Calculated properties

## metal-ferroelectric-metal stack of (001)-oriented Pca2_1 Hf$_{0.5}$Zr$_{0.5}$O$_{2}$ and Si-terminated CoSi$_{2}$(001) at zero bias, 8 cation planes thick, ordered alloy, fluorite-type CoSi2 strained to fit the film, abrupt single-domain model, polarization counted from cubic fluorite, with 1 O added for each outermost cation at its top interface, polarized toward the top interface, at the interface that the polarization points away from
r²SCAN+rVV10 results
remark: not checked against measurements; the electrode is strained by up to 5.1%; an electrode reconstructed
areal density of contacts between oxygen in the film and silicon in the electrode: 7.6 per nm²
shortest contact distance between film O and electrode Si atoms: 1.68 Å
average length of interfacial contacts between O atoms of the film and Si atoms of the electrode: 1.68 Å
areal density of contacts between zirconium in the film and silicon in the electrode: 11.4 per nm²
shortest contact distance between film Zr and electrode Si atoms: 3.14 Å
average length of interfacial contacts between Zr atoms of the film and Si atoms of the electrode: 3.31 Å